DFT results

Within PBE, Ti<sub>4</sub>CN<sub>3</sub> (C2/m, No. 12) is found to have an a of 10.02 Å, a cell parameter along the b axis of 3.016 Å, a length of lattice vector c of 5.226 Å, a ρ of 5.242 g/cc, a ⟨d<sub>NN</sub>⟩ of 2.123 Å and a β angle of the conventional unit cell of 99.99 degrees.

Within MACE-MPA-0 (machine-learned potential), Ta<sub>2</sub>MoN<sub>3</sub> (P3, No. 143) is found to have an elastic constant C<sub>44</sub> of 77.95 GPa, a ν (Hill average) of 0.373, a longitudinal sound velocity v<sub>l</sub> (polycrystalline) of 5.212 km/s, a transverse wave speed c<sub>T</sub> in a polycrystalline solid of 2.348 km/s and a Debye temperature from elastic wave velocities of 353.1 K.

Within PBEsol, FeCoB<sub>2</sub> (P2<sub>1</sub>/m, No. 11) ((010) in-plane biaxial strain of +1.2%) (remark: doubtful: the average over energy may be far from the value at the Fermi level itself, and can even change the other way) is found to have a density of states N(E) averaged over approximately E<sub>F</sub> ± 0.2 eV of 0.489 states/eV per atom.

SrTi<sub>2</sub>SnO<sub>6</sub> (Fm-3m, No. 225) was studied in SCAN, where its calculated band-gap energy equals 1.8 eV.